First-principles data

PBEsol gives Sb replacing Cu in tetragonal CuAg2SiS4 (No. 82) (sublattice concentration 1/4) a substitution energy of 0.61 eV.
vdW-DF predicts that a neutral Ba vacancy in BaSr2Ca3 (P4/mmm) (24-atom cell) has a near-Fermi-level density of states (DOS, window half-width ≈ 0.4 eV) of 1.399 states/eV per atom.
HSE06 gives a neutral missing Co atom (site 2 of 3) in rhombohedral Co7RuSi8 (No. 146) (relative to the pure elements, supercell of 32 atoms) (remark: doubtful: it includes the strain energy of another functional's geometry) a ΔE_f of 0.84 eV.
vdW-DF3-opt1 predicts that a thin (110)-oriented layer of Ru3NbTi2 (t_film ≈ 9 Å, surface ∥ parent {110}_cubic, outermost Ru → Ir) has a near-Fermi-level density of states (DOS, window half-width ≈ 0.2 eV) of 0.528 states/eV per atom.
WC predicts that orthorhombic BiSnPt2 (No. 59) has a near-Fermi-level density of states (DOS, window half-width ≈ 0.2 eV) of 0.441 states/eV per atom.
PBEsol predicts that the (110) surface plane of tetragonal Pd2ScY (No. 123) (9.5 Å slab) (remark: doubtful) has a near-Fermi-level density of states (DOS, window half-width ≈ 0.2 eV) of 0.668 states/eV per atom.
rVV10 gives trigonal W3TaSe7Te (No. 156) a C44 of 12.77 GPa and a Poisson's ratio (Hill) of 0.261.
PBEsol predicts that monoclinic SnCa2Sr4GeTe8 (No. 12) has a volume per atom of 33.2 Å³ per atom.
r²SCAN predicts that the (010) surface plane of orthorhombic HfGeO4 (No. 18) (10.0 Å slab) has an EA of 3.23 eV.
PBEsol predicts that the (100) surface plane of tetragonal Au3Ni4 (No. 139) (5.5 Å slab) has a work function Φ of 4.97 eV.
r²SCAN+SOC gives Ge replacing Bi (next to 1 Bi and 3 Pd) in rhombohedral Bi8Pd3Pt (No. 148) (sublattice concentration 1/16) a near-Fermi-level density of states (DOS, window half-width ≈ 0.4 eV) of 0.461 states/eV per atom.
PBEsol predicts that monoclinic CrTi3HfN4 (No. 8) has a magnetization M of 0.03 μB per atom.
MACE-MPA-0 (machine-learned potential) predicts that monoclinic Ni7Fe2Y2La (No. 5) has a B_0 of 113 GPa.
PBEsol gives Cr replacing Ni in Cu3Au-type Ni3Mn (sublattice concentration 1/24) (remark: doubtful) a near-Fermi-level density of states (DOS, window half-width ≈ 0.4 eV) of 1.069 states/eV per atom, a spin polarisation near the Fermi level of 14.32 %, a cell spin magnetic moment of 32.69 μ_B and a maximum local spin moment of 3.042 μ_B.
PBEsol gives Se substituting for I in a sheet of SrHI (1 in 8) (remark: doubtful: two programs disagree under PBEsol) a maximum local spin moment of 0.515 μ_B.
HLE17 gives the (11-20) surface plane of rhombohedral BiInSe2 (No. 160) (6.3 Å slab) an EA of 4.55 eV.
HSE06 predicts that tetragonal In2TaTi3 (No. 123) has a near-Fermi-level density of states (DOS, window half-width ≈ 0.4 eV) of 0.505 states/eV per atom.
LDA gives rhombohedral ScYAsSe (No. 160) a near-Fermi-level density of states (DOS, window half-width ≈ 0.4 eV) of 0.470 states/eV per atom.
r²SCAN predicts that cubic InScLaMg (No. 216) has a length of lattice vector a of 7.525 Å.
vdW-DF-cx gives substitutional W in cubic Co (No. 225) (sublattice concentration 1/27) (remark: doubtful: it includes the strain energy of another functional's geometry) a substitution energy of 0.52 eV.
HISS gives the (001) surface plane of orthorhombic InKS (No. 63) (9.0 Å slab) an EA of 2.51 eV.
rev-vdW-DF2 gives Mg replacing Hf in B1 HfN (sublattice concentration 1/27) a near-Fermi-level density of states (DOS, window half-width ≈ 0.4 eV) of 0.268 states/eV per atom.
WC gives orthorhombic SnCaSrO4 (No. 63) (remark: doubtful) a hole effective mass (harmonic mean over directions) of 1.276 m0.
OFR2 gives Bi substituting for Te in Zr2N2Te (P63/mmc) (1 in 6) a near-Fermi-level density of states (DOS, window half-width ≈ 0.4 eV) of 0.154 states/eV per atom.
HSE06 gives Rb4Ag2As2SeS7 (P1) (middle pair) a theoretical largest energy gap near the Fermi level of 2.506 eV, a theoretical electronic gap between occupied and empty levels of 2.506 eV and a pair interaction energy (negative = attractive) of 0.001 eV.
PBEsol predicts that La replacing Ba in tetragonal Al4Ga3AuBa2 (No. 115) (sublattice concentration 1/8) has a substitution energy of -0.58 eV.
HSE06 predicts that Zr replacing Ti in antiperovskite InTi3N (doped with 8.33% zirconium) has a theoretical electronic gap between occupied and empty levels of 0.000 eV.
PBEsol predicts that orthorhombic AlZr2HfN (No. 63) has a B_0 of 149 GPa.
HSE06 predicts that Se replacing S in a sheet of ZrS2 (doped with 5.56% selenium) has a theoretical largest energy gap near the Fermi level of 1.992 eV and a theoretical electronic gap between occupied and empty levels of 1.992 eV.
HSE06 gives the (11-20) surface plane of trigonal AgCo (No. 156) (5.4 Å slab) (remark: doubtful: the cells may be in different spin or electronic states, so their differences needn't come from the stated change) a near-Fermi-level density of states (DOS, window half-width ≈ 0.2 eV) of 0.336 states/eV per atom, a spin polarisation near the Fermi level of -13.05 % and a maximum local spin moment of 2.082 μ_B.
PBEsol predicts that ScRh4 (I4/m) (remark: without LO-TO splitting) has a highest optical phonon frequency at Γ of 241 cm⁻¹.
r²SCAN gives a neutral Sc-on-Al antisite defect in tetragonal AlGa2ScN4 (No. 115) (32-atom simulation cell) a mean radial displacement of the defect's first coordination shell (positive outward) of 0.147 Å and a greatest distance moved by any host atom of 0.150 Å.